We ran GGA-PBE on CoAl in #25 (Pmm2 starting configuration) and found that its volume is 12 Å³/atom.
When WMoS2Se2 in #8 (+1.5% (100) biaxial strain) is calculated with PBE+D3(BJ), the volume is 19 Å³/atom.
We ran GGA-PBEsol on CdMg3S2Se2 in #35 (+0.75% (001) biaxial strain) and found that its volume is 25 Å³/atom.
When Cs2SnBr3I3 in #160 is calculated with WC, the volume is 39 Å³/atom.